Computed values

1. interface of Cd$_{0.5}$Zn$_{0.5}$Se with MgSe, (001) orientation, at the in-plane lattice constant of InP: HSE06 + spin-orbit coupling electron barrier from the first layer into the second 0.932 eV, hole barrier from the first layer into the second 0.841 eV, theoretical first layer's gap 1.751 eV, theoretical second layer's gap 3.524 eV